| Crystal | Case | Method | Remark | Result |
|---|---|---|---|---|
| decomposition of surface-bound MoO2Cl2 to surface-bound MoO2Cl and Cl on Mo(110) with 14.3 coadsorbed Al atoms per nm² | 1.12 nm² cell | r²SCAN+rVV10//rev-vdW-DF2 | the same calculation in rev-vdW-DF2 missed its lab check on clean surfaces' barriers; it may split as it lands | forward activation barrier from the adsorbed reactant 0.77 eV |
| splitting of Rh(CH2CHCH2)(CO)2* into Rh(CO)2* and CH2CHCH2* on the (111) face of rhodium with preadsorbed oxygen at 7.9 × 10¹⁴ cm⁻² | 1.01 nm² cell | optB88-vdW//rev-vdW-DF2 | the same calculation in rev-vdW-DF2 missed its lab check on clean surfaces' barriers; the layer rearranges into a higher form than its reference, and a lower one may exist; the search may have missed a lower arrangement of the layer; DFT didn't follow the whole path | forward activation barrier from the adsorbed reactant 1.83 eV; TS energy vs. gas-phase reactant -0.24 eV; TS energy shift, covered minus clean surface, gas-referenced 2.40 eV |
| splitting of IrCl(CO)3* into IrCl(CO)2* and CO* on the (111) face of iridium with preadsorbed silicon at 7.8 × 10¹⁴ cm⁻² | 1.03 nm² cell | r²SCAN+rVV10//rev-vdW-DF2 | the same calculation in rev-vdW-DF2 missed its lab check on clean surfaces' barriers; a bond is so stretched that an adsorbate may be little more than its pieces; it may split as it lands; the barrier may be far too high, as the path may not begin at the reactant's lowest pose; only an estimate, as no saddle converged | forward activation barrier from the adsorbed reactant 0.65 eV |
| reaction Ru(dmpd)2* → Ru(CH3C(CH)CHC(CH2)CH3)(dmpd)* + H* on Ru(0001) precovered with 5.0 H per nm² | 1.59 nm² cell, dmpd: 2,4-dimethylpentadienyl | rev-vdW-DF2 | this method missed its lab check on clean surfaces' barriers; the search may have missed a lower arrangement of the layer | forward activation barrier from the adsorbed reactant 0.22 eV; TS energy shift, covered minus clean surface, gas-referenced 0.12 eV |
| reaction AlCl3* → AlCl2* + Cl* on Al-terminated RuAl(100) precovered with 1.9 dmbd per nm² | 1.61 nm² cell, dmbd: 2,3-dimethylbutadiene | rev-vdW-DF2 | this method missed its lab check on clean surfaces' barriers; the saddle has no imaginary mode on a rigid slab; the layer rearranges into a higher form than its reference, and a lower one may exist | forward activation barrier from the adsorbed reactant 1.05 eV; TS energy vs. gas-phase reactant -1.45 eV |